Simulation summary

[LDA] W-substituted TiO2 (rutile phase, 2 W replacing Ti, 1 Ti vacancy, 16 f.u. cell), lowest arrangement found, stress-free, space group Fmmm (remark: not checked against measurements): theoretical bandgap = 1.9 eV
[HSE06 on r²SCAN+rVV10 geometries] cubic rocksalt (B1) AlN with beryllium and hafnium substituting 12.5% and 12.5% of the cations, respectively, stress-free, one quasi-random Al36Be6Hf6N48 cell (remark: this method missed its lab check): theoretical bandgap (counting any defect levels) = 3.4 eV
[HSE06 on r²SCAN+rVV10 geometries] tetragonal HfO2 (P42/nmc) with anion-sublattice substitution of 3.12% N and 3.12% F, stress-free, Hf32O60N2F2 cell (remark: not checked against measurements; the tetragonal cell is distorted, and is tetragonal only on average): theoretical bandgap (counting any defect levels) = 5.5 eV
[HSE06 on r²SCAN+rVV10 geometries] α-In2Se3-type monolayer Ga2S2Se (S-Ga-Se-Ga-S, bottom to top), relaxed from a polar start, fourfold metal below and sixfold above (remark: not checked against measurements): theoretical bandgap = 1.9 eV